Calculated properties

| crystal | space group | functional | remark | energy of the lowest plasmon for the best-conducting or the mean polarisation [eV] |
|---|---|---|---|---|
| hexagonal Ca₄Ga₃Si₅ | P6̄m2, No. 187 | r²SCAN, for the best-conducting or the mean polarisation | above a zero of ε1 at 1.79 eV that is too damped to count | 14.12 |
| trigonal TaSeS | P3m1, No. 156 | r²SCAN, for the best-conducting or the mean polarisation | - | 21.75 |
| monoclinic AcTe₃S | P2₁/m, No. 11 | r²SCAN+rVV10, for the best-conducting or the mean polarisation | - | 13.13 |
| trigonal Mg₄Cd₂In₂Te | P3̄m1, No. 164 | r²SCAN, for the best-conducting or the mean polarisation | - | 11.41 |